W₃V₂Nb in C2/m, No. 12
functional: r2SCAN
interband ε2 (0.5 eV): 80
interband ε2 (0.75 eV): 41
interband ε2 (1 eV): 31
interband ε2 (1.25 eV): 29
interband ε2 (1.5 eV): 28
interband ε2 (2 eV): 24

AcTlGeS₄ in P2₁/m, No. 11
functional: r2SCAN+rVV10
field gradient Vzz (Tl): 5.26 ×10²¹ V/m²
field gradient's asymmetry (Tl): 0.38
field gradient Vzz (Ac): -16.1 ×10²¹ V/m²
field gradient's asymmetry (Ac): 0.95
field gradient Vzz (Ge): -3.36 ×10²¹ V/m²
field gradient's asymmetry (Ge): 0.81